Task: estimate the rev-vdW-DF2//r2SCAN+rVV10 result for the reaction SiH3* → SiH2* + H* (further dissociation; following SiH3(NiPr2) → SiH3* + NiPr2*; the grafted Si is bonded to one O of the surface) on bare monoclinic HfO2(-111) (1.31 nm² cell) (remark: not checked against measurements).
Answer: reaction barrier 0.83 eV and energy barrier in the reverse direction 0.09 eV

Task: estimate the r2SCAN+rVV10 result for the reaction O-H* + O-Al(OH)2* → (O)2Al(OH)* + H2O (condensation; following O-H* + AlMe3 → O-AlMe2* + CH4 and then O-AlMe2* + H2O → O-AlMe(OH)* + CH4 and then O-AlMe(OH)* + H2O → O-Al(OH)2* + CH4; the grafted Al is bonded to one O and one OH of the surface) on hydroxylated Al2O3(0001) of the α phase, with 15.3 bridging OH groups per nm² (1.37 nm² supercell) (remark: not checked against measurements).
Answer: reaction barrier 0.74 eV and E(TS) − E(adsorbed products) 0.37 eV

Task: estimate the r2SCAN+rVV10 result for the etch step (*NH)2(*O)SiF + HF(g) + HF(g) → (*NH)2SiF2 + *OH + HF(g) (HF breaking the Si-O back bond, with a second HF as the proton's relay; NH in place of two of the site's O neighbours) on α-cristobalite SiO2(101) slab terminated by 4.9 single Si–OH groups per nm² of surface (1.63 nm² surface cell) (remark: this method missed its lab check on barriers; a higher saddle may lie on the way; the saddle covers only a later part of the step).
Answer: E_a (from the adsorbed state) 2.00 eV and transition-state energy relative to the separated reactants 0.56 eV

Task: estimate the HSE06-D3(BJ)//r2SCAN+rVV10 with a ωB97M-V cluster correction result for the reaction N-SiF3* + NH3 → N-SiF2(NH2)* + HF (co-reactant's ligand exchange; following N-H* + SiF4 → N-SiF3* + HF; the grafted Si is bonded to one NH of the surface) on β-Si3N4(0001) with respective NH2 and NH surface densities of 6.0 and 6.0 nm⁻² (1.50 nm² supercell) (remark: r2SCAN+rVV10 missed its lab check on barriers).
Answer: activation energy E_a measured from the adsorbed state 0.90 eV, transition-state energy relative to the separated reactants 0.39 eV, E(TS) − E(adsorbed products) 0.23 eV and effective barrier with desorption included (largest climb from any state to a later one along the reaction path) 1.36 eV